Computed values

[derived from r2SCAN and from the RPA on formation and cohesion (on r2SCAN's orbitals)] Zr2Ir6B (Fm-3m): RPA heat of formation per unit volume = 9.33 kJ/cm³
[derived from r2SCAN and from the RPA on formation and cohesion (on r2SCAN's orbitals)] Mg2Ni6B (#225): RPA heat of formation per unit volume = 3.31 kJ/cm³
[derived from r2SCAN and from the RPA on formation and cohesion (on r2SCAN's orbitals)] MgCd2S3 (#36): RPA heat of formation per unit volume = 7.19 kJ/cm³